First-principles data

## Fe2PSe3 in Pm
DFT-r2SCAN results
ρλ along the worst axis: 263 ×10⁻¹⁶ Ω m²